DFT results

CH₃CH₂OH* → CH₂CH₂OH* + H* on Ru(0001) with 1.3 hfac ligands per nm² preadsorbed (1.59 nm² cell, hfac: hexafluoroacetylacetonate) was studied in RPBE//rev-vdW-DF2 (remark: any barrier to entering the layer is left out), where its energy of the transition state relative to the gas-phase reactant equals 0.64 eV.

Within r²SCAN+rVV10//rev-vdW-DF2, the decomposition of surface-bound (CH₃)₂NNH₂ to surface-bound CH₃N(CH₂)NH₂ and H on Ir(111) with 7.8 coadsorbed CO per nm² (surface cell area 1.03 nm²) (remark: the same calculation in rev-vdW-DF2 missed its lab check on clean surfaces' barriers; the layer rearranges into a higher form than its reference, and a lower one may exist; any barrier to entering the layer is left out) is found to have an energy of the transition state relative to the gas-phase reactant of -0.49 eV.